Computed values

Compound	System	Method	Remark	Result
chlorine-on-oxygen substitutional defect in amorphous indium-gallium-zinc oxide (In:Ga:Zn molar ratio of 1:1:2)	averaged over sites	HSE06 (relaxed in HSE06)	a learned potential made the glass; not checked against measurements; the sites that gave a value needn't be typical	reaction energy for filling the oxygen vacancy with ½Cl2 (charge state 0 → +1, Fermi level at the CBM, negative if favorable) -1.66 eV
nitrogen substituting for oxygen in amorphous gallium zinc oxide with Ga:Zn = 2:1	average over 6 sites with 2 Ga and 1 Zn in the first shell of the replaced oxygen	HSE	a learned potential made the glass; not checked against measurements, and a related check on crystals missed	reaction energy for filling the oxygen vacancy with ½N2 (charge state +2 → -1, Fermi level at the CBM, negative if favorable) -1.19 eV
chlorine-on-oxygen substitutional defect in amorphous indium-gallium-zinc oxide (In:Ga:Zn molar ratio of 2:1:1)	site: O, original bonds: O–In 2.02 Å, O–In 2.06 Å, O–In 2.12 Å	HISS	a learned potential made the glass; not checked against measurements; one site in one model	reaction energy for filling the oxygen vacancy with ½Cl2 (charge state 0 → +1, Fermi level at the CBM, negative if favorable) -0.84 eV